Calculated properties

At the r²SCAN+rVV10 shifted to the HSE06 gap level, C₁₇H₁₃AgClN₃O₄S (P1̄) shows a refractive index at long wavelengths of 1.86, an electronic permittivity of 3.47, a refractive index at 589 nm of 1.93, a birefringence at long wavelengths of 0.310, a birefringence at 589 nm of 0.358 and a Abbe number of 15.
At the r²SCAN+rVV10 shifted to the HSE06 gap level, potassium yttrium tin sulfide (K₃Y₃SnS₈) (R3̄m) shows a refractive index at long wavelengths of 2.20, an electronic permittivity of 4.83, a refractive index at 589 nm of 2.32, a birefringence at long wavelengths of 0.156, a birefringence at 589 nm of 0.154 and an onset of direct absorption at 1 per μm of 1.84 eV.